First-principles data

Crystal & Symmetry & System & Method & Remark & Fraction of the mode's kinetic energy on one N atom 1.79 Å from the defect Si atom & KE(defect Si)/KE(mode) & Fraction of the mode's kinetic energy on one N atom 1.76 Å from the defect Si atom & Fraction of the mode's kinetic energy on one N atom 1.80 Å from the defect Si atom & Fraction of the mode's kinetic energy on one N atom 1.77 Å from the defect Be atom \\
\hline
wurtzite GaN & P63mc & Be on Ga's site next to Si on Ga's site, charge 0, Cs symmetry, local vibrational mode: the 3rd highest of 9, mainly a stretch of N-Si & r2SCAN & may lie within the host's longitudinal optical band & 0.53 & 0.17 & 0.03 & 0.03 & 0.03 \\